{"formula": "IrPt₂NiSi₄", "sg": "Pm, monoclinic", "xc": "DFT-r2SCAN", "mean distance from the Ir site to its 10 nearest neighbours [Å]": 2.606}